Simulation summary

monoclinic (P21/c) HfO2 with Mg on 6.25% of the cation sites and compensating vacancies on 3.12% of the O sites, clamped to the polar phase's (001) plane at -2% biaxial strain, in its own lowest orientation, one quasi-random Hf30Mg2O62 cell
functional: DFT-r2SCAN
remark: not checked against measurements
mean static dielectric constant at fixed strain: 16.2
out-of-plane static dielectric constant (constant strain, long axis parallel to the film normal, twofold axis perpendicular to it): 14.5
average high-frequency dielectric constant ε_∞: 4.44
lowest eigenvalue of the clamped static dielectric tensor: 14.2
intermediate principal clamped static permittivity ε^S: 17.0
highest principal static k value at fixed strain: 17.2

Hf0.5Zr0.5O2:Ga,P (9.38 and 9.38 cat%, respectively) in the monoclinic P21/c phase, stress-free, one quasi-random Hf13Zr13Ga3P3O64 cell
functional: DFT-r2SCAN
mean static dielectric constant at fixed strain: 18.5
lowest eigenvalue of the clamped static dielectric tensor: 15.7
intermediate principal clamped static permittivity ε^S: 17.5
highest principal static k value at fixed strain: 22.2

HfO2 (polar orthorhombic Pca2₁) doped with Gd on 12.5% of the cation sublattice and charge-balanced by vacancies on 3.12% of O sites, (111) film at 0% biaxial strain, one quasi-random Hf28Gd4O62 cell
functional: DFT-r2SCAN
remark: not checked against measurements
mean static dielectric constant at fixed strain: 22.5
clamped out-of-plane dielectric constant of the film (static): 22.1
average high-frequency dielectric constant ε_∞: 4.59
static k value along the long a-axis at fixed strain: 19.7
static dielectric constant along b at fixed strain: 23.4
static relative permittivity ε_r along the polar c-axis at constant strain: 24.6

ZrO2 (polar orthorhombic Pca2₁) doped with Ho on 12.5% of the cation sublattice and charge-balanced by vacancies on 3.12% of O sites, stress-free, one quasi-random Zr28Ho4O62 cell
functional: DFT-PBEsol
remark: a more distorted form of the stress-free polar phase is lower
mean static dielectric constant at fixed strain: 26.5
static k value along the long a-axis at fixed strain: 21.8
static dielectric constant along b at fixed strain: 27.0
static relative permittivity ε_r along the polar c-axis at constant strain: 30.9

polar orthorhombic (Pca21) ZrO2 with Sc on 3.12% of the cation sites and H on 1.56% of the anion sites, stress-free, one quasi-random Zr31ScO63H cell
functional: DFT-HSE06
mean static dielectric constant at fixed strain: 24.4
static k value along the long a-axis at fixed strain: 20.7
static dielectric constant along b at fixed strain: 26.1
static relative permittivity ε_r along the polar c-axis at constant strain: 26.4

HfO2 with the monoclinic P21/c structure, Ba acceptors on 6.25% of the cation sublattice, O-site vacancies (3.12%) providing charge compensation, clamped to the polar phase's (111) plane at 0% biaxial strain, in its own lowest orientation, one quasi-random Hf30Ba2O62 cell
functional: DFT (LDA)
remark: not checked against measurements; the monoclinic phase is strongly distorted
mean static dielectric constant at fixed strain: 35.9
static out-of-plane κ at fixed strain, long axis ≈55° and twofold axis ≈55° from the film normal, normal within its acute angle: 28.1
average high-frequency dielectric constant ε_∞: 4.93
lowest eigenvalue of the clamped static dielectric tensor: 17.6
intermediate principal clamped static permittivity ε^S: 22.9
highest principal static k value at fixed strain: 67.3

monoclinic (P21/c) Hf0.75Zr0.25O2 with Mg on 6.25% of the cation sites and compensating vacancies on 3.12% of the O sites, stress-free, one quasi-random Hf23Zr7Mg2O62 cell
functional: r²SCAN+rVV10
mean static dielectric constant at fixed strain: 17.0
lowest eigenvalue of the clamped static dielectric tensor: 14.7
intermediate principal clamped static permittivity ε^S: 17.7
highest principal static k value at fixed strain: 18.7

Hf0.5Zr0.5O2:Ga,P (6.25 and 6.25 cat%, respectively) in the monoclinic P21/c phase, stress-free, one quasi-random Hf14Zr14Ga2P2O64 cell
functional: DFT (LDA)
mean static dielectric constant at fixed strain: 18.6
lowest eigenvalue of the clamped static dielectric tensor: 15.9
intermediate principal clamped static permittivity ε^S: 19.2
highest principal static k value at fixed strain: 20.7

ZrO2 in the tetragonal P42/nmc structure with Y replacing 6.25% of the cations and Cl replacing 3.12% of the anions, stress-free, one quasi-random Zr30Y2O62Cl2 cell
functional: DFT (LDA)
remark: the same calculation in r2SCAN+rVV10 missed its lab check; linear only in small fields
mean static dielectric constant at fixed strain: 48.9
lowest eigenvalue of the clamped static dielectric tensor: 20.7
intermediate principal clamped static permittivity ε^S: 52.0
highest principal static k value at fixed strain: 74.1

Na-doped tetragonal (P42/nmc) ZrO2 with Na on 6.25% of cation sites and compensating vacancies on 4.69% of O sites, stress-free, one quasi-random Zr30Na2O61 cell
functional: DFT-PBEsol
remark: the same calculation in r2SCAN+rVV10 missed its lab check
mean static dielectric constant at fixed strain: 37.5
lowest eigenvalue of the clamped static dielectric tensor: 26.0
intermediate principal clamped static permittivity ε^S: 41.4
highest principal static k value at fixed strain: 45.0

tetragonal HfO2 (P42/nmc) with cation sites 3.12% occupied by Mg and O sites 1.56% vacant for compensation and 3.12% vacant uncompensated, stress-free, one quasi-random Hf31MgO61 cell
functional: r²SCAN+rVV10
remark: this method missed its lab check; the tetragonal cell is distorted, and is tetragonal only on average; the cell is held, and may deform if free; linear only in small fields; functionals disagree widely; the atoms moved further after the cell was relaxed, which leaves some stress
mean static dielectric constant at fixed strain: 35.3
lowest eigenvalue of the clamped static dielectric tensor: 18.9
intermediate principal clamped static permittivity ε^S: 33.2
highest principal static k value at fixed strain: 53.9

NaCl-type MgO supercell (16 f.u.) with 2 Sc substituting for Mg and 2 N substituting for O, lowest arrangement found, stress-free, space group Fmmm, pseudocubic axes a ≤ b ≤ c, single domain at 0 K and fixed strain
functional: DFT (LDA)
remark: the same calculation in r2SCAN+rVV10 missed its lab check; r2SCAN+rVV10 misses the rise in permittivity seen in real (Be,Mg)O films
average static permittivity ⟨ε_s⟩: 11.9
static dielectric tensor component ε_aa: 11.3
b-axis static k value: 12.2
static permittivity parallel to the c axis: 12.2